Computed values

Task: estimate the r²SCAN result for Mn2TiGe in Fm-3m.
Answer: manganese 3d occupation number per atom 5.8, centroid of the occupied Mn 3d PDOS (E_F = 0) -2.38 eV, titanium 3d occupation number per atom 3.1, centroid of the occupied Ti 3d PDOS (E_F = 0) -1.63 eV, germanium 4s occupation number per atom 1.4 and centroid of the occupied Ge 4s PDOS (E_F = 0) -9.80 eV

Q: What does r2SCAN+U give for Sr12Co10O27 in P1?
A: The cobalt 3d occupation number per atom is 7.1, the centre of gravity of the occupied Co 3d states with respect to the top of the valence band is -2.96 eV, the oxygen 2p occupation number per atom is 5.1 and the centre of gravity of the occupied O 2p states with respect to the top of the valence band is -2.79 eV.

Task: estimate the r²SCAN result for CsIrZnH6 in P312.
Answer: cesium 5p occupation number per atom 6.0, centre of gravity of the occupied Cs 5p states with respect to the top of the valence band -8.23 eV, iridium 5d occupation number per atom 8.1, centre of gravity of the occupied Ir 5d states with respect to the top of the valence band -1.63 eV, zinc 3d occupation number per atom 10 and centre of gravity of the occupied Zn 3d states with respect to the top of the valence band -5.48 eV

Q: What does r²SCAN give for CaAlAs in Pnma?
A: The aluminum 3p occupation number per atom is 2.3, the arsenic 4s occupation number per atom is 1.6, the centroid of the occupied As 4s PDOS (E_F = 0) is -11.58 eV, the arsenic 4p occupation number per atom is 4.4 and the centroid of the occupied As 4p PDOS (E_F = 0) is -3.23 eV.

Task: estimate the r²SCAN result for LaPt2AlSi in P4/nmm.
Answer: lanthanum 5d occupation number per atom 2.2, centroid of the occupied La 5d PDOS (E_F = 0) -2.77 eV, lanthanum 4f occupation number per atom 0.2, centroid of the occupied La 4f PDOS (E_F = 0) -2.28 eV, platinum 5d occupation number per atom 9.0 and centroid of the occupied Pt 5d PDOS (E_F = 0) -3.97 eV

Q: What does r²SCAN give for NaSn2(AsO4)3 in R-3c?
A: The arsenic 4p occupation number per atom is 1.2, the centre of gravity of the occupied As 4p states with respect to the top of the valence band is -4.69 eV, the oxygen 2p occupation number per atom is 5.0 and the centre of gravity of the occupied O 2p states with respect to the top of the valence band is -2.32 eV.

Q: What does r2SCAN+U give for AgCoF3 in P-1?
A: The silver 4d occupation number per atom is 10, the centre of gravity of the occupied Ag 4d states with respect to the top of the valence band is -1.14 eV, the cobalt 3d occupation number per atom is 7.1, the centre of gravity of the occupied Co 3d states with respect to the top of the valence band is -2.41 eV, the fluorine 2p occupation number per atom is 5.7 and the centre of gravity of the occupied F 2p states with respect to the top of the valence band is -4.31 eV.

Q: What does r2SCAN+U give for Na2Np2O7 in P21/c?
A: The neptunium 6d occupation number per atom is 1.7, the centre of gravity of the occupied Np 6d states with respect to the top of the valence band is -3.48 eV, the neptunium 5f occupation number per atom is 3.6, the centre of gravity of the occupied Np 5f states with respect to the top of the valence band is -1.53 eV, the oxygen 2p occupation number per atom is 4.5 and the centre of gravity of the occupied O 2p states with respect to the top of the valence band is -2.46 eV.

Q: What does r²SCAN give for Ni3Sn2Se2 in R-3m?
A: The selenium 4p occupation number per atom is 4.5 and the centroid of the occupied Se 4p PDOS (E_F = 0) is -4.45 eV.

Q: What does r2SCAN+rVV10 give for C18H15ClN4O2 in P-1?
A: The nitrogen 2p occupation number per atom is 3.3, the centre of gravity of the occupied N 2p states with respect to the top of the valence band is -4.92 eV, the chlorine 3p occupation number per atom is 5.7 and the centre of gravity of the occupied Cl 3p states with respect to the top of the valence band is -1.38 eV.

Task: estimate the r²SCAN result for Sc2NiZn in P4/mmm.
Answer: scandium 3d occupation number per atom 2.0, centroid of the occupied Sc 3d PDOS (E_F = 0) -1.86 eV, nickel 3d occupation number per atom 8.9, centroid of the occupied Ni 3d PDOS (E_F = 0) -2.12 eV, zinc 3d occupation number per atom 9.9 and centroid of the occupied Zn 3d PDOS (E_F = 0) -7.22 eV

Q: What does r²SCAN give for LaCu5P3 in Cmcm?
A: The phosphorus 3p occupation number per atom is 4.1 and the centroid of the occupied P 3p PDOS (E_F = 0) is -4.27 eV.

Q: What does r²SCAN give for Mg3InSn2 in Cmmm?
A: The indium 5s occupation number per atom is 1.5, the centroid of the occupied In 5s PDOS (E_F = 0) is -5.42 eV, the indium 5p occupation number per atom is 2.7, the centroid of the occupied In 5p PDOS (E_F = 0) is -3.22 eV, the tin 5s occupation number per atom is 1.7 and the centroid of the occupied Sn 5s PDOS (E_F = 0) is -7.18 eV.

Q: What does r²SCAN give for VNi4Ru in Cmcm?
A: The vanadium 3d occupation number per atom is 3.9, the centroid of the occupied V 3d PDOS (E_F = 0) is -2.39 eV, the nickel 3d occupation number per atom is 8.8, the centroid of the occupied Ni 3d PDOS (E_F = 0) is -2.09 eV, the ruthenium 4d occupation number per atom is 7.4 and the centroid of the occupied Ru 4d PDOS (E_F = 0) is -3.24 eV.

Task: estimate the r2SCAN+rVV10 result for MnInAlSe4 in I-4.
Answer: manganese 3d occupation number per atom 5.3, centre of gravity of the occupied Mn 3d states with respect to the top of the valence band -2.47 eV, indium 5s occupation number per atom 1.0, centre of gravity of the occupied In 5s states with respect to the top of the valence band -5.91 eV, indium 5p occupation number per atom 1.6 and aluminum 3p occupation number per atom 1.7

Task: estimate the r²SCAN result for ScPd6Tl in P4/mmm.
Answer: thallium 6p occupation number per atom 1.9 and centroid of the occupied Tl 6p PDOS (E_F = 0) -3.56 eV

Q: What does r²SCAN give for SrCo2Ga2B in P4/mmm?
A: The boron 2p occupation number per atom is 2.5 and the centroid of the occupied B 2p PDOS (E_F = 0) is -3.40 eV.

Task: estimate the r²SCAN result for PtAg4 in C2/m.
Answer: platinum 5d occupation number per atom 9.3, centroid of the occupied Pt 5d PDOS (E_F = 0) -2.38 eV, silver 4d occupation number per atom 9.9 and centroid of the occupied Ag 4d PDOS (E_F = 0) -4.67 eV

Q: What does r2SCAN+rVV10 give for C17H13CuN3O6 in C2?
A: The carbon 2p occupation number per atom is 2.6, the centre of gravity of the occupied C 2p states with respect to the top of the valence band is -5.38 eV, the oxygen 2p occupation number per atom is 4.7 and the centre of gravity of the occupied O 2p states with respect to the top of the valence band is -3.50 eV.

Task: estimate the r²SCAN result for Ba2AuIn in P4/mmm.
Answer: indium 5p occupation number per atom 2.7 and centroid of the occupied In 5p PDOS (E_F = 0) -0.88 eV

Q: What does r2SCAN+rVV10 give for Sr(NH3)2Br2 in C2/m?
A: The nitrogen 2p occupation number per atom is 4.4, the centre of gravity of the occupied N 2p states with respect to the top of the valence band is -3.94 eV, the hydrogen 1s occupation number per atom is 0.5, the centre of gravity of the occupied H 1s states with respect to the top of the valence band is -5.60 eV, the bromine 4p occupation number per atom is 5.7 and the centre of gravity of the occupied Br 4p states with respect to the top of the valence band is -0.65 eV.

Q: What does r²SCAN give for GdCuO2 in P63/mmc?
A: The gadolinium 5d occupation number per atom is 1.2, the centre of gravity of the occupied Gd 5d states with respect to the top of the valence band is -3.60 eV, the gadolinium 4f occupation number per atom is 7.1, the centre of gravity of the occupied Gd 4f states with respect to the top of the valence band is -3.29 eV, the copper 3d occupation number per atom is 9.6 and the centre of gravity of the occupied Cu 3d states with respect to the top of the valence band is -0.98 eV.

Task: estimate the r²SCAN result for ScPd7Te2 in I4/mmm.
Answer: scandium 3d occupation number per atom 1.6, centroid of the occupied Sc 3d PDOS (E_F = 0) -2.92 eV, palladium 4d occupation number per atom 9.3, centroid of the occupied Pd 4d PDOS (E_F = 0) -3.11 eV, tellurium 5s occupation number per atom 1.7 and centroid of the occupied Te 5s PDOS (E_F = 0) -12.76 eV

Task: estimate the r²SCAN result for PtCu2Au in Pmmm.
Answer: platinum 5d occupation number per atom 9.2, centroid of the occupied Pt 5d PDOS (E_F = 0) -2.90 eV, copper 3d occupation number per atom 9.8, centroid of the occupied Cu 3d PDOS (E_F = 0) -2.35 eV, gold 5d occupation number per atom 9.7 and centroid of the occupied Au 5d PDOS (E_F = 0) -4.69 eV

Q: What does r2SCAN+rVV10 give for BaBr3 in P21/m?
A: The barium 5p occupation number per atom is 6.0, the centroid of the occupied Ba 5p PDOS (E_F = 0) is -12.41 eV, the bromine 4p occupation number per atom is 5.5 and the centroid of the occupied Br 4p PDOS (E_F = 0) is -2.49 eV.

Q: What does r²SCAN give for Zr2VSe4 in C2/m?
A: The zirconium 4d occupation number per atom is 3.0, the vanadium 3d occupation number per atom is 3.8, the centroid of the occupied V 3d PDOS (E_F = 0) is -2.02 eV, the selenium 4p occupation number per atom is 4.6 and the centroid of the occupied Se 4p PDOS (E_F = 0) is -4.20 eV.

Q: What does r²SCAN give for Gd2YNiPt2Sn3 in Amm2?
A: The gadolinium 5d occupation number per atom is 2.2, the centroid of the occupied Gd 5d PDOS (E_F = 0) is -2.87 eV, the gadolinium 4f occupation number per atom is 7.1, the centroid of the occupied Gd 4f PDOS (E_F = 0) is -5.38 eV, the yttrium 4d occupation number per atom is 2.1 and the centroid of the occupied Y 4d PDOS (E_F = 0) is -2.81 eV.

Q: What does r²SCAN give for Ti2V2Pd in I4/mmm?
A: The titanium 3d occupation number per atom is 2.9, the centroid of the occupied Ti 3d PDOS (E_F = 0) is -1.61 eV, the vanadium 3d occupation number per atom is 4.0, the centroid of the occupied V 3d PDOS (E_F = 0) is -1.27 eV, the palladium 4d occupation number per atom is 9.2 and the centroid of the occupied Pd 4d PDOS (E_F = 0) is -4.12 eV.

Q: What does r²SCAN give for V15WFe4 in P4/mmm?
A: The vanadium 3d occupation number per atom is 4.0, the centroid of the occupied V 3d PDOS (E_F = 0) is -1.54 eV, the tungsten 5d occupation number per atom is 5.2, the centroid of the occupied W 5d PDOS (E_F = 0) is -2.31 eV, the iron 3d occupation number per atom is 6.8 and the centroid of the occupied Fe 3d PDOS (E_F = 0) is -2.38 eV.

Q: What does r2SCAN+rVV10 give for TaNb2VTe8 in R3m?
A: The tellurium 5s occupation number per atom is 1.8, the centroid of the occupied Te 5s PDOS (E_F = 0) is -11.18 eV, the tellurium 5p occupation number per atom is 4.2 and the centroid of the occupied Te 5p PDOS (E_F = 0) is -2.81 eV.

Q: What does r²SCAN give for Sr2Au4Ga3Sn in P-4m2?
A: The gold 5d occupation number per atom is 9.6, the centroid of the occupied Au 5d PDOS (E_F = 0) is -5.07 eV, the gallium 4s occupation number per atom is 1.5, the centroid of the occupied Ga 4s PDOS (E_F = 0) is -6.33 eV, the gallium 4p occupation number per atom is 2.5 and the centroid of the occupied Ga 4p PDOS (E_F = 0) is -3.03 eV.

Q: What does r²SCAN give for Sc6Ru7Ga16 in Fm-3m?
A: The scandium 3d occupation number per atom is 1.9, the centroid of the occupied Sc 3d PDOS (E_F = 0) is -2.01 eV, the ruthenium 4d occupation number per atom is 7.5, the centroid of the occupied Ru 4d PDOS (E_F = 0) is -2.26 eV, the gallium 4s occupation number per atom is 1.0 and the centroid of the occupied Ga 4s PDOS (E_F = 0) is -7.06 eV.